{"formula": "N dangling bond (backed by three Si) near the interface of Si3N4 on Si(111)", "case": "5.2 Å into the amorphous Si3N4 from interface 1, total charge 0, reaction: N-H + H′2 → N-H′ + HH′", "xc": "r2SCAN+rVV10", "remark": "one path at one site in one model; not checked against measurements", "energy of the initial state with respect to a lone neutral passivated site and a free H2 molecule [eV]": 0.51, "energy of the transition state with respect to a lone neutral passivated site and a free H2 molecule [eV]": 2.02, "product-state energy referenced to the isolated neutral passivated defect and gaseous H2 [eV]": 0.51}
{"formula": "SiO2/Si(001) interface (model 3)", "case": "Si dangling bond (backed by three Si, a centre of the Pb family) near the interface, 0.9 Å into the Si from interface 1, total charge 0, reaction: Si-H + H′2 → Si-H′ + HH′", "xc": "r2SCAN", "remark": "one path at one site in one model; the same calculation in HSE06 missed its lab check", "energy of the initial state with respect to a lone neutral passivated site and a free H2 molecule [eV]": 0.08, "energy of the transition state with respect to a lone neutral passivated site and a free H2 molecule [eV]": 2.64, "product-state energy referenced to the isolated neutral passivated defect and gaseous H2 [eV]": 0.20}